compound; symmetry; theory; volume [Å³/atom]
trigonal Ag2Mg2Sr3Sb4; P-3m1; r²SCAN; 29.5
monoclinic WMoZrO8; Cm; MS1; 17.0